1. francium yttrium oxide FrYO2 (P63/mmc), N on the O site (NO), 1 out of 16: GGA-PBEsol substitution energy 5.5 eV